Compound, Space group, Functional, ρ [g/cm^3], Energy relative to competing phases [meV per atom], Cohesion energy [eV/atom], Density of states at the Fermi energy [per eV per atom]
HgNb4Ti2Zn, #47, DFT-r2SCAN, 8.73, 84, 4.64, 1.28